First-principles data

* ZrO<sub>2</sub> + 6.25 at.% Si (cation basis), orthorhombic Pbca, antipolar, stress-free, one quasi-random Zr30Si2O64 cell: LDA (remark: not checked against measurements) energy above the polar orthorhombic phase (Pca2_1) 13.7 meV per formula unit